First-principles data

## subsurface B_i beneath Al/Co-terminated CoAl(110), 1.5 B atoms/nm², lowest-energy site within 2.15 Å below the surface
rev-vdW-DF2 results
remark: run without spin, though it may be magnetic; a host atom moved far off its site
B vib. freq. (fixed host, min. of 3 modes): 295 1/cm
middle of the three vibrational frequencies of B (host atoms fixed): 412 1/cm
wavenumber ν̃ of the highest of three localised boron vibrations in a static lattice: 657 1/cm